Mo(110) with one threefold-site O atom per two top-layer Mo atoms (2×1 periodicity), surface Mo atom (bonded to O and 10 Mo, and to Cl of the adsorbate; 1.1 Å below the adsorbate-free surface's top heavy atom; one of 2 alike) beside reacted SiHCl3 (split into Cl2HSi (on O) and Cl (on Mo)), coverage 0.89 per nm² by r²SCAN+rVV10 (remark: other products may be lower) => bond length Mo-O 2.07 Å, shortest bond length Mo-Mo 2.61 Å, longest bond length Mo-Mo 3.23 Å, bond length Mo-Cl (to the adsorbate) 2.65 Å
gaseous MoCpMe(CO)⁻, anion of: carbonyl(cyclopentadienyl)(methyl)molybdenum by ωB97M-V//ωB97X-D3(BJ) => ground-state spin multiplicity 2
hcp Ru(0001) with one adsorbed Si atom per cell, 101 Å² surface cell by r²SCAN + Boltzmann transport (remark: this method missed its lab check) => diffuseness 1 - p of electron scattering (share of drift momentum lost, 0 if specular) 0.368, added resistivity times thickness per surface of a thick film 2.63 μΩ cm nm, diffuse-scattering cross-section per defect 33.8 Å², rise in resistivity times thickness over the clean surface's, scaled to one defect per nm² 2.42 μΩ cm nm
Pt(111) slab with a HCOO adsorbate layer, 1.29 nm² cell by rev-vdW-DF2 => work function (0.8 per nm²) 5.59 eV, mean Bader charge per adsorbate (0.8 per nm²) -0.42 e, work function (2.3 per nm²) 5.07 eV, mean Bader charge per adsorbate (2.3 per nm²) -0.43 e, work function (3.9 per nm²) 4.61 eV, mean Bader charge per adsorbate (3.9 per nm²) -0.43 e
reaction of F⁻ with the GeH(GeH$_{3}$)$_{2}$–H cluster model of Ge that breaks the Ge–H bond in water, 4 further explicit waters, etchant at 1 mol/L, direct path with no adduct by ωB97M-V/SMD//B3LYP-D4 (remark: this method missed its lab check) => Gibbs energy of the reactant complex relative to the separated reactants (25 °C) 31.0 kJ/mol, Gibbs energy of the transition state relative to the separated reactants (Ge-F forms, Ge-H breaks and H transfer, 25 °C) 170.9 kJ/mol, Gibbs energy of the product complex relative to the separated reactants (25 °C) 48.0 kJ/mol
clean W(110) surface, surface W atom (bonded to 10 W, and to Br of the adsorbate; level with the adsorbate-free surface's top heavy atom; one of 6 alike) beside intact adsorbed HfBr4, coverage 0.88 per nm² by r²SCAN on r²SCAN+rVV10 geometries (remark: at best metastable, as a reacted form is lower) => Bader charge of W (ground state) 0.10 e, Bader charge of W (with the core hole, counting its charge) -0.47 e, range of the initial-state W 4f7/2 shifts over the like atoms (highest less lowest) 0.13 eV
gas-phase reaction TeH(NEtMe) → Te + HNEtMe by ωB97M-V//PBE0-D3(BJ) (remark: not checked against measurements; spin-orbit coupling is treated only roughly) => reaction enthalpy at 298 K 46.1 kJ/mol, Gibbs energy of reaction at 298 K and 1 bar 9 kJ/mol, Gibbs energy of reaction at 500 K and 1 bar -17 kJ/mol, Gibbs energy of reaction at 700 K and 1 bar -41 kJ/mol
amorphous Al$_{2}$O$_{3}$ surface bearing 7.2 OH groups per nm², MoF6 adsorbed on a full inhibitor layer of bis(dimethylamino)dimethylsilane (bound by SiMe2(NMe2)2 + H* → SiC4H12N* + C2H7N; 1.8 per nm²), less one molecule per cell,, 1.11 nm² cell by transition-state theory on optB88-vdW//r²SCAN+rVV10 (remark: not checked against measurements; one patch of a glass that a learned potential made; the slab has a lower form; with estimated vibrations) => Arrhenius activation energy of molecular desorption (400 °C) 1.04 eV, log10 of the rate constant of molecular desorption in s⁻¹ (250 °C) 7.9, log10 of the rate constant of molecular desorption in s⁻¹ (400 °C) 10.2, log10 of the rate constant of molecular desorption in s⁻¹ (550 °C) 11.6
clean Co(0001) surface, reaction C4H9S* → C4H9* + S* at a full inhibitor layer of butanethiol (bound by BuSH → C4H9S* + ½ H2; 6.1 per nm²), 1.47 nm² cell by transition-state theory on r²SCAN+rVV10 (remark: this method missed its lab check on layers' densities and losses; other bonds change too; the product can fall back, so it assumes a further step that takes 1 s; the products may lie far above their lowest places) => log10 of the net rate per site in s⁻¹, ignoring competing reactions (150 °C) -10.5, log10 of the net rate per site in s⁻¹, ignoring competing reactions (250 °C) -8.5, log10 of the net rate per site in s⁻¹, ignoring competing reactions (350 °C) -7.1, log10 of the net rate per site in s⁻¹, ignoring competing reactions (450 °C) -6.1
Si(110), with one H on each top Si atom, after adsorbing 2.4 HCl per nm², 1.25 nm² cell by r²SCAN+rVV10 (remark: a rebuilt layer, which a real surface needn't reach; this method missed its lab check on level shifts) => highest occupied level of the slab's upper half (relative to vacuum) -5.18 eV, lowest unoccupied level of the slab's upper half (relative to vacuum) -3.88 eV
dissociative electron attachment to gas-phase SnF producing Sn⁻ and F by CCSD(T)//ωB97X-D3(BJ) (remark: not checked against measurements) => thermochemical threshold energy at 0 K 3.66 eV
Al2O3/SiO2 on Si(001), O atom (bonded to 2 Si at 1.62 to 1.63 Å with an angle of 114°; 1.9 Å into the amorphous SiO2 from the SiO2/Al2O3 interface nearest the channel's upper face) in a stack by PBEsol ΔSCF on HSE06 geometries (remark: atoms' shifts narrowly missed their lab check; one small model of the interface) => core-level O 1s binding-energy shift (relative to the mean line inside the amorphous SiO2 on the channel's upper face) 0.24 eV, initial-state part of the O 1s shift (relative to the mean line inside the amorphous SiO2 on the channel's upper face) 0.23 eV, final-state (screening) part of the O 1s shift (relative to the mean line inside the amorphous SiO2 on the channel's upper face) 0.01 eV
polar dissociation of an isolated RuBr$_{3}$ molecule to RuBr$_{2}$⁺ and Br⁻ by electron impact by CCSD(T)//ωB97X-D3(BJ) (remark: not checked against measurements; a ground state's spin is unsure) => thermochemical threshold energy at 0 K 8.03 eV
non-crystalline SiOCN with 11 atom % H (represented by Si$_{40}$O$_{40}$N$_{18}$C$_{10}$H$_{14}$), one CO molecule, at one cell's bottleneck, in a ring of 11 Si, 1 C, 3 N and 7 O atoms, centred 2.24 Å from the nearest atom of the undisturbed glass, closest contact C to H 2.34 Å by r²SCAN+rVV10 (remark: the glass is a bond-switching model; for the intact gas, which may also react with the glass) => length of the hop over the barrier 7.0 Å, largest net move of an atom of the glass in the hop over the barrier 0.2 Å, barrier of that single hop from its shallower side (at coarser settings) 0.39 eV, barrier of that single hop from its deeper side (at coarser settings) 0.45 eV
amorphous SiO2 with 4.1 OH per nm², reaction O-[C8H11O2Si]* + Ru(EtCp)2 → O-Ru(EtCp)* + [C8H11O2Si]EtCp (Ru(EtCp)2 = bis(ethylcyclopentadienyl)ruthenium) at a full inhibitor layer of trimethoxy(phenyl)silane (bound by SiPh(OMe)3 + H* → SiC8H11O2* + CH4O; 2.1 per nm²), 1.45 nm² cell, gas at 10 Pa by transition-state theory on HSE06-D3(BJ)//r²SCAN+rVV10 (remark: not checked against measurements; a higher saddle may lie on the way; from a constrained structure, not a true saddle; one patch of a glass that a learned potential made; the separated products may be too high; the slab has a lower form; with estimated vibrations) => log10 of the net rate per site in s⁻¹, ignoring competing reactions (150 °C) -45.6, log10 of the net rate per site in s⁻¹, ignoring competing reactions (250 °C) -37.6, log10 of the net rate per site in s⁻¹, ignoring competing reactions (350 °C) -32.0
single H atom trapped in an O vacancy in low-density amorphous InGaZnO$_{4}$ (5.53 g cm⁻³), charge +1, with H bonded to Ga at 1.67 Å, Zn at 1.77 Å, and 2.67 Å from the nearest O by r²SCAN (remark: a learned potential made the glass; this method's wavenumbers just missed their lab check) => highest harmonic wavenumber of H 1657 cm-1, Bader charge of H -0.47 e
pristine AlN(10$\bar{1}$0), O atom (bonded to H and C, and to Al of the surface) of intact adsorbed EtOH, coverage 1.08 per nm² by PBEsol ΔSCF on r²SCAN+rVV10 geometries (remark: not checked against measurements; at best metastable, as a reacted form is lower) => core-level O 1s binding-energy shift (relative to O bonded to H and C in gaseous EtOH) 0.78 eV
SiHCH$_{3}$* dissociation to CH$_{3}$* + SiH* on NbSi$_{2}$(10$\bar{1}$2)-Si by rev-vdW-DF2 (remark: this method missed its lab check) => activation barrier from the adsorbed reactant 1.12 eV
the gas-phase dissociative electron attachment e⁻ + SeCl(NMe2) → SeCl⁻ + NMe2 by B2GP-PLYP-D3(BJ)//ωB97X-D3(BJ) (remark: not checked against measurements) => thermochemical threshold energy at 0 K -0.01 eV
Hf(OtBu)4 adsorbed on hydroxylated anatase TiO2(001), with 4.7 terminal OH per nm², coverage 0.39 per nm², intact by r²SCAN+rVV10 (remark: the real surface's reconstruction is left out; at best metastable, as a reacted form is lower in r2SCAN+rVV10) => shortest hydrogen bond (O-H···O, from the surface's H to the acceptor) 1.64 Å, largest change in Hf-O bond length on adsorption 0.067 Å, largest change in C-O bond length on adsorption 0.048 Å
near-interface H interstitial in SiO$_{2}$/Si(110), 0.0 Å into the Si from interface 2, bonded to 1 O at charge +1, bonded to 1 Si at charge -1 by HSE06 (remark: one site in one model; its depth differs with its charge; this method missed its lab check; includes rebonding) => mass-weighted displacement ΔQ between the charge states (+1/-1) 5.9 amu^½ Å
gaseous SiH(NCO), name: hydrido(isocyanato)silicon by ωB97M-V//ωB97X-D3(BJ) => ground-state spin multiplicity 1
the gas-phase silylation VOCl3 + SiH4 → VO(SiH3)Cl2 + HCl by r²SCAN-D4//ωB97X-D3(BJ) (remark: not checked against measurements; a species has a lower, rearranged form) => reaction enthalpy at 298 K 125.1 kJ/mol
NiH (Fm$\bar{3}$m, No. 225), r2SCAN structure by r²SCAN => product ρλ of resistivity and mean free path (constant mean free path) 6.95 ×10⁻¹⁶ Ω m²
F on O's site in amorphous In-Ga-Zn oxide (In:Ga:Zn = 4:1:1), charge +1, as a fluoride ion, with F bonded to In at 2.21 Å, In at 2.24 Å, In at 2.27 Å by r²SCAN (remark: a learned potential made the glass) => highest harmonic wavenumber of the defect's atoms, with the host held 370 cm-1, Bader charge of that F -0.81 e
splitting of the SiHF-Si bond by OH⁻ at a (100)-type edge atom of a water-solvated ten-atom silicon cage with dangling bonds saturated by hydrogen, 3 further explicit waters, etchant at 1 mol/L, associative path by PBE0-D3(BJ)/SMD//B3LYP-D4 (remark: this method missed its lab check; the change with temperature is unreliable; rough, as its top isn't a saddle) => log10 of the Eyring rate per bond in s⁻¹ (80 °C, 1 mol/L of etchant) 4.3
C (Fd-3m), F on C's site, in its lowest form at each charge by HSE06 => transition level above the valence band top at a hydrostatic volume change of -1.5% (0/-1) 3.517 eV, transition level above the valence band top at a hydrostatic volume change of +1.5% (0/-1) 3.494 eV, transition level above the valence band top at -2% biaxial strain in the (001) plane in the most favourable orientation (0/-1) 3.354 eV, transition level above the valence band top at +2% biaxial strain in the (001) plane in the most favourable orientation (0/-1) 3.229 eV, transition level above the valence band top at -1% strain under uniaxial stress along [110] in the most favourable orientation (0/-1) 3.426 eV, transition level above the valence band top at +1% strain under uniaxial stress along [110] in the most favourable orientation (0/-1) 3.412 eV
the aqueous cleavage of the P-O bond of PO(OH)2-OPO(OH)2 (a cluster model of phosphosilicate glass) by OH⁻, 3 further explicit waters, etchant at 1 mol/L, dissociative path by r²SCAN-D4/SMD//B3LYP-D4 (remark: this method missed its lab check) => Gibbs energy barrier at 25 °C (largest rise from the reactants or any minimum reached first) 110.2 kJ/mol, log10 of the Eyring rate per bond in s⁻¹ (25 °C, 1 mol/L of etchant) -6.5
gas-phase dissociation SiMe3(O2CH)⁺ → SiMe3 + O2CH⁺ (rearranged) by ωB97M-V//ωB97X-D3(BJ) (remark: not checked against measurements) => dissociation energy at 0 K 3.62 eV
gas-phase dissociative ionization e⁻ + BHEt → BEt + H⁺ + 2 e⁻ by B2GP-PLYP-D3(BJ)//ωB97X-D3(BJ) (remark: not checked against measurements) => thermochemical threshold energy at 0 K 16.83 eV
unimolecular decomposition of the free SnHF cation to F + SnH⁺ by ωB97M-V//ωB97X-D3(BJ) (remark: not checked against measurements) => dissociation energy at 0 K 2.82 eV
amorphous oxide with a metal composition of In:Ga:Zn = 2:1:3, O atom (neighbours Zn at 1.96 Å (which has 4 O), Zn at 1.98 Å (4 O), In at 2.08 Å (5 O), In at 2.51 Å (6 O)), defect-free, quenched sample 2 by HSE06 ΔSCF on r²SCAN geometries (remark: not checked against measurements; a learned potential made the glass) => core-level O 1s binding-energy shift (relative to its element's mean in the defect-free film) -0.19 eV